Calculated properties

formula; symmetry; case; functional; remark; result
rhombohedral AmSb; R-3m, #166; -; DFT (LDA); -; energy of formation -0.81 eV/atom
Ti2Sb2TeSe; Imm2; at 0.5 GPa; PET-OMat-S (machine-learned potential); -; volume 22.2 Å³/atom
rhombohedral ZrTa3O6; R-3, #148; -; MACE-MPA-0 (machine-learned potential); -; "elastic constant C44 57.22 GPa; Poisson's ratio (Hill average) 0.339; longitudinal speed of sound in a polycrystal 4.712 km/s; transverse speed of sound in a polycrystal 2.324 km/s; elastic Debye temperature 319.2 K"
monoclinic LuGaCl6; C2, #5; -; DD-r2SCANH; -; "calculated smallest direct gap 6.715 eV; median energy of the optical transitions 12.28 eV"
Fe2Co2Ga; R-3m; -; PET-OMat-S (machine-learned potential); -; "elastic constant C44 67.13 GPa; Poisson's ratio (Hill average) 0.302; longitudinal speed of sound in a polycrystal 5.607 km/s; transverse speed of sound in a polycrystal 2.986 km/s; elastic Debye temperature 436.6 K"
tetragonal AgIn5; I4/mcm, #140; -; DFT-r2SCAN; -; volume 24.9 Å³/atom
tetragonal Au2AlBSe4; I-4, #82; using the Ag2AlBSe4 cell parameters; DFT-PBEsol; doubtful: the gap is so narrow that the bands may be inverted; hole mass (harmonic mean over directions) 0.617 m_e
rhombohedral Sc5CuSe6S2; R3m, #160; biaxial ε_∥ = +0.5%, (0001) plane; DFT-r2SCAN; -; "energy relative to the unstrained cell 0.362 meV/atom; mean in-plane stress, positive in tension 0.543 GPa"
rhombohedral Ti2VNi3; R-3m, #166; uniaxial strain ε = +2% along [1-100]; vdW-DF2; -; density of states within about 0.2 eV of the Fermi level 1.435 states/eV per atom
tetragonal Cu3BS4; I-42m, #121; -; DFT (LDA); -; density of states within about 0.2 eV of the Fermi level 0.605 states/eV per atom
triclinic C4H12F4O2S2Pb2; P-1, #2; P = 4.5 GPa; r2SCAN+rVV10; -; mean electron mass 1.57 m_e
monoclinic PbCdSn2SeS3; Cm, #8; -; HSE12s; -; calculated band gap 0.71 eV
trigonal Na2PdNiH6; P-3m1, #164; -; MACE-MPA-0 (machine-learned potential); -; volume 10.7 Å³/atom
tetragonal Pb3CGe2; P-4m2, #115; -; MACE-MPA-0 (machine-learned potential); -; bulk modulus 45 GPa
monoclinic Co3Cu7; C2/m, #12; -; PET-OMat-S (machine-learned potential); -; bulk modulus 152 GPa
trigonal HfZr3P4; P-3m1, #164; -; DFT-r2SCAN; -; volume 18.5 Å³/atom